At the r2SCAN shifted to the HSE06 gap level, Bi2O3 (Pm) shows a refractive index at long wavelengths of 2.38, an electronic permittivity of 5.65, a refractive index at 589 nm of 2.51, a birefringence at long wavelengths of 0.167, a birefringence at 589 nm of 0.214 and a Abbe number of 14. Experiment gives Bi2O3 (P21/c) a refractive index of 2.45 (at 589 nm).

At the DFT-r2SCAN level, V4MnRu3 (P4/mmm) shows a resistivity times mean free path along worst axis of 13.3 ×10⁻¹⁶ Ω m² and a spin polarisation of current of 31 %.

At the r2SCAN+rVV10 level, Cu2CrTe4 (I-42m) shows a computed band gap with spin-orbit coupling of 0.00 eV.

According to r2SCAN with spin–orbit coupling, FrVBr3 (P63/mmc) has an orbital moments (spins along c, V) of -0.006 μB and an orbital moments (spins along a, V) of -0.004 μB.

According to DFT-r2SCAN, BaYMn2O5 (P4/mmm) has a Neel temperature of 474 K and a fastest magnon speed of 28 km/s.

According to DFT-r2SCAN, Zr12Co6In (Im-3) has a mean Bader basin volume (Zr) of 18.0 Å³, a mean Bader basin volume (Co) of 19.6 Å³ and a mean Bader basin volume (In) of 31.9 Å³.

At the DFT-r2SCAN level, Ca2GaGe (P21/m) shows an electrons per atom (filled shells, Ga 4s) of 1.4, a band centre from the Fermi level (filled shells, Ga 4s) of -5.83 eV, an electrons per atom (filled shells, Ga 4p) of 2.9, a band centre from the Fermi level (filled shells, Ga 4p) of -1.68 eV, an electrons per atom (filled shells, Ge 4s) of 1.5 and a band centre from the Fermi level (filled shells, Ge 4s) of -8.14 eV.

At the r2SCAN+rVV10 shifted to the HSE06 gap level, C6H9N5Pd (P-1) shows a refractive index at long wavelengths of 1.78, an electronic permittivity of 3.16, a refractive index at 589 nm of 1.81, a birefringence at long wavelengths of 0.340, a birefringence at 589 nm of 0.365 and a Abbe number of 35.

According to r2SCAN+rVV10, C13H13NO3S (P-1) has an electron mass (at 21° from [1−10]) of 2.6 m_e, an electron mass (at 16° from [110]) of 5.4 m_e and an electron mass (at 7° from the normal to the ab plane) of 13 m_e.

At the DFT-r2SCAN level, Zr2Pd2Cu2InGa (P-4m2) shows a mean Bader charge (Zr) of 1.60 e, a mean Bader charge (Pd) of -1.15 e, a mean Bader charge (Cu) of -0.49 e, a mean Bader charge (In) of 0.05 e and a mean Bader charge (Ga) of 0.03 e.

According to DFT-r2SCAN, HfCoIn (Cmcm) has an electrons per atom (filled shells, In 5p) of 2.2 and a band centre from the Fermi level (filled shells, In 5p) of -3.36 eV.

According to r2SCAN+rVV10, Ag4GeTe3 (Cc) has an electron effective mass of 0.69 electron masses.

At the r2SCAN+rVV10 level, InCl3 (C2/m) shows a mean Bader basin volume (In) of 13.5 Å³ and a mean Bader basin volume (Cl) of 30.4 Å³.

At the DFT-r2SCAN level, CaPtGeSi (Cmcm) shows an interband ε2 (3 eV) of 12 and an interband ε2 (5 eV) of 6.9.

According to DFT-r2SCAN, Ba2InGa3 (Cm) has an interband ε2 (3 eV) of 17 and an interband ε2 (5 eV) of 4.2.

At the DFT-r2SCAN level, LaPdZn4 (Pmma) shows a volume of 19 Å³ per atom.